PBE gives the (001) surface plane of zirconium titanium oxide (ZrTiO4) (P2/c, monoclinic) (10.2-Å-thick slab) a CBM depth below vacuum of 3.59 eV.
PBE gives a (111)-oriented vacancy-ordered double perovskite K2PtBr6 surface (Fm-3m, cubic) (18.3-Å-thick slab) a calculated bandgap energy of 1.26 eV.
PBEsol gives the (110) surface of FeCo (Pm-3m) (5.9 Å film) a net magnetization of 2.22 μ_B/atom.
LDA gives a freestanding sheet of Sn4Se3S5 (Cm, monoclinic) (layer number N = 1) (remark: doubtful) an E_vac − E_VBM of 6.36 eV.
PBEsol predicts that titanium tantalum niobium nitride (TiTa2Nb2N5) (I4/mmm, tetragonal) has a D(E) averaged from about 0.4 eV below to about 0.4 eV above EF of 0.453 states/eV per atom.
r2SCAN gives the (100) surface of tetragonal YOF (P4/nmm) (5.7 Å film) a surface energy γ of 1.26 J m⁻².
PBEsol predicts that the (001) surface of Fe2Mn (I4/mmm) (5.3 Å film) (remark: doubtful) has a mean nearest-neighbour distance of 2.428 Å, a slab thickness between the outermost nuclei of 3.434 Å and a min. internuclear distance of 2.428 Å.
PBE gives a neutral vacancy on the zinc sublattice (V_Zn) in cadmium magnesium zinc selenide (CdMgZn2Se4) (P-42m, tetragonal) (cell size N_atoms = 32) a mean radial shift ⟨Δr⟩ of the defect's first neighbours (negative if inward) of -0.051 Å and a largest host-atom relaxation distance of 0.113 Å.
LDA gives In4NAs3 (R3m, rhombohedral) a cell parameter a of 4.064 Å, a unit cell dimension c of 40.32 Å, a crystallographic density Dx of 6.030 g/cm^3, a mean nearest-neighbour distance of 2.430 Å and a min. internuclear distance of 2.138 Å.
PBEsol predicts that the (100) surface plane of scandium indium nitride (Sc3In2N5) (C2/m, monoclinic) (9.3-Å-thick slab) has an E_vac − E_VBM of 3.71 eV.
PBEsol predicts that the (11-20) surface plane of indium gallium aluminum nitride (InGaAl2N4) (P3m1, trigonal) (6.5-Å-thick slab) has a mean nearest-neighbour distance of 1.875 Å, a slab thickness between the outermost nuclei of 5.395 Å and a min. internuclear distance of 1.779 Å.
LDA predicts that the (101) surface of MnFe (P4/mmm) (7.9 Å film) (remark: doubtful) has an E_vac − EF of 5.33 eV.
PBEsol predicts that scandium aluminum indium nitride (ScAl2In3N6) (Cm, monoclinic) has a formation enthalpy of -0.69 eV/atom.
PBE+D3(BJ) predicts that CdHg3I2Br6 (Pmm2, orthorhombic) has a mean bond length at the Br site for 2-fold coordination of 2.672 Å.
PBE+D3(BJ) gives magnesium mercury iodide (MgHgI4) (P2_1/m, monoclinic) (remark: doubtful) a hole effective mass (harmonic mean over directions) of 0.694 mₑ.
r2SCAN predicts that the (010) surface plane of tantalum tungsten silicide (TaWSi4) (Cmmm, orthorhombic) (8.0-Å-thick slab) has a D(E) averaged from about 0.2 eV below to about 0.2 eV above EF of 0.329 states/eV per atom.
PW91 predicts that a (100)-oriented TiGeSi surface (Fdd2, orthorhombic) (6.2-Å-thick slab) has a D(E) averaged from about 0.2 eV below to about 0.2 eV above EF of 0.797 states/eV per atom.
LDA predicts that B substituting for C (site 4 of 4) in Si3C2 (R3m) (25% B) has a D(E) averaged from about 0.4 eV below to about 0.4 eV above EF of 0.208 states/eV per atom.
PBE predicts that the (001) surface plane of titanium nitride (TiN) (12.6-Å-thick slab) has a D(E) averaged from about 0.2 eV below to about 0.2 eV above EF of 0.357 states/eV per atom.
PBEsol predicts that the (001) surface plane of zirconium titanium nitride (Zr2Ti3N5) (C2/m, monoclinic) (4.9-Å-thick slab) has a D(E) averaged from about 0.2 eV below to about 0.2 eV above EF of 0.416 states/eV per atom.
PET-OMat-S (machine-learned potential) predicts that a neutral B vacancy (site 2 of 2) in VMoB4 (Pmmm) (24-atom cell, from the pure elements) has a formation energy E_f of -0.06 eV.
HSE06@PBE predicts that a sheet of Pt2S2TeSe (remark: doubtful) has a CBM depth below vacuum of 4.88 eV.
PET-MAD-S 1.6 (machine-learned potential) predicts that a freestanding sheet of HfZr2SeS5 has a formation enthalpy of -1.77 eV/atom.
PBE+D3 predicts that the (100) surface plane of lithium barium gallium phosphide (LiBaGaP2) (I-4m2, tetragonal) (7.9-Å-thick slab) (remark: doubtful: it includes the strain energy of another functional's geometry) has a surface energy γ of 0.91 J m⁻².